Calculated properties

Within PBE, intermetallic AuAg2Bi (P-6m2) (remark: doubtful) is found to have a ⟨vF⟩ of 9.532 10⁵ m/s. Within SCAN, IrNi3Si4 (iridium nickel silicide) (Cc) (+1.6% uniaxial strain parallel to [001]) is found to have a N(E) within ~0.4 eV of EF of 0.256 states/eV per atom. intermetallic CoAg (P-6m2) (ε_biax = -1% in the (11-20) plane) was studied in MACE-MPA-0 (machine-learned potential), where its strain-induced change in total energy equals 1.727 meV per atom and its mean in-plane stress σ∥ (positive = tensile) equals -1.863 GPa. ordered Sn0.25Si0.75C (P-43m) was studied in PBEsol, where its effective mass of electrons equals 0.60 m0. ordered InP0.25As0.75 (Pm) was studied in GFN1-xTB (tight binding) (remark: without LO-TO splitting), where its highest phonon wavenumber at q = 0 (without LO–TO splitting) equals 326 1/cm. Ag3Zn (Pm-3m) was studied in r2SCAN, where its N(E) within ~0.2 eV of EF equals 0.253 states/eV per atom and its ⟨vF⟩ equals 13.14 10⁵ m/s. TaNbMo2P4 (tantalum niobium molybdenum phosphide) (P3m1) (+3.6% shear, axes [1-100] and [0001]) was studied in SevenNet-l3i5 (machine-learned potential), where its strain-induced change in total energy equals 8.748 meV per atom and its σ_shear equals 5.046 GPa. Within LDA, WMo (Cmmm) (+4.5% biaxial strain in the (010) plane, other dimensions held) is found to have an average nearest-neighbor distance ⟨dNN⟩ of 2.749 Å, a distance from molybdenum to the closest atom in its first coordination shell of 2.749 Å and a longest Mo–neighbour distance in the first coordination sphere of 2.835 Å. ordered Sn0.5Ge0.5 (P63mc) was studied in PET-OMAD-S (machine-learned potential), where its Voigt–Reuss–Hill shear modulus equals 24.30 GPa, its aggregate Young's modulus Y (VRH) equals 62.28 GPa, its relative total energy (P3m1 phase taken as zero) equals -31.85 meV per atom, its Poisson's ratio from the Hill-averaged bulk and shear moduli equals 0.281, its empirically estimated Vickers hardness equals 3.670 GPa and its longitudinal sound speed in the polycrystalline material equals 3.785 km/s. ordered In0.5Ga0.5S (P63mc) (ε_biax = +1.5% in the (0001) plane) was studied in r2SCAN+D3(BJ), where its a-axis lattice constant equals 3.767 Å, its c equals 15.83 Å, its D_calc equals 4.245 g/cm3, its average nearest-neighbor distance ⟨dNN⟩ equals 2.442 Å, its distance from sulfur to the closest atom in its first coordination shell equals 2.386 Å and its longest S–neighbour distance in the first coordination sphere equals 2.498 Å. Within PBEsol, intermetallic AlNi (R-3m) (in the AlCu lattice) is found to have a net spin moment of 0.00 μ_B/atom. intermetallic Ni3Ag3Sn2 (Pm) (ε_biax = +3.6% in the (001) plane) was studied in PET-OMat-S (machine-learned potential), where its strain-induced change in total energy equals 16.10 meV per atom and its mean in-plane stress σ∥ (positive = tensile) equals 4.042 GPa.